Calculated properties

- Al(CH3)F2* → AlF2* + CH3* on Al-terminated Ni2Al3(10-11): rev-vdW-DF2 dTS(Al-C), breaking bond 2.59 Å, abs(ν_imag) at the TS, rigid slab 48 cm^-1, total net Bader charge of the adsorbed species in the TS geometry -1.47 e, ΔZPE‡ (forward) -0.03 eV